A Ga atom (neighbours O at 1.84, 1.84, 1.86 and 1.88 Å; nearest metal Ga at 2.98 Å; 2.39 Å from the defect) at interstitial H (charge +1; as a hydroxyl; nearest metals Ga at 2.4 Å, Zn at 2.5 Å, Zn at 2.7 Å, Zn at 2.8 Å and Ga at 2.9 Å) in InGaZnO₄ in the amorphous state was studied in HSE06 on r2SCAN geometries (remark: such values missed their lab check; a learned potential made the glass; includes a lasting rearrangement of the glass), where its ⁷¹Ga quadrupolar coupling constant C_Q equals 14.2 MHz and its asymmetry parameter η of the electric field gradient tensor equals 0.62.